RhCo5 (P4/mmm), in the RhCu5 lattice
functional: AM05
total magnetic moment per atom: 1.5 μB per atom

PbRuTeO6 (P312), biaxially strained by +2% in the (0001) plane
functional: HSE06
total magnetic moment per atom: 0.2 μB per atom